DFT results

rhombohedral DyKS₂ in #166, H interstitial defect (Hᵢ) | DD-RSH-CAM (remark: 4f levels left out) | (+1/−1) CTL above the VBM 2.65 eV | (+1/−1) CTL below the CBM 1.31 eV
trigonal In₂AuPd in #164, (101̄1) slab, outermost layer half a layer of Pd, subsurface In | DFT-r2SCAN | scalar surface stress ½ Tr f (positive if tensile) 0.4 N/m
monoclinic NbTa₂Te₆ in #12 | r2SCAN+rVV10 | exfoliation energy 24.4 meV/Å² | E_exfoliation 96 meV atom⁻¹ | exfoliation energy for a more favorable stacking order 26.0 meV/Å² | N(E_F) of the monolayer 0.52 per eV per atom | monolayer work function 4.98 eV
rhombohedral TaSeS in #160 | r2SCAN+rVV10 | site-projected magnetic moment of Ta 0.32 Bohr magnetons | site-projected magnetic moment of S 0.03 Bohr magnetons
ZnGe₀.₃₅₇Si₀.₆₄₃As₂ in #122, random alloy | DFT-r2SCAN | enthalpy of mixing 0.9 meV atom⁻¹ | alloy interaction parameter 0.016 eV per shared site | density 4.93 g cm⁻³ | volume expansion relative to Vegard's rule 0.0 %
orthorhombic SnAg₂Te₂Se in #36, N substitutional on Se (N_Se), defect formation energy minimized over growth conditions | r2SCAN+rVV10 with HSE06 band edges | formation energy at the VBM for charge state 0 2.98 eV | formation energy at the VBM for charge state -1 3.06 eV
monoclinic zinc tungsten oxide in #13, C substitutional on O (C_O), Wyckoff position 4g (0.28, 0.39, 0.06) | r2SCAN with HSE06 band edges (remark: further charges may be stable) | (−1/−2) CTL above the VBM 3.07 eV | (−1/−2) CTL below the CBM 1.32 eV
Mg3PdO2(BO3)2 in C2/m, (11-1) surface, ending in O over 2 O | DFT-r2SCAN | vertical relaxation of surface oxygen (negative towards the centre of the slab) -0.11 Å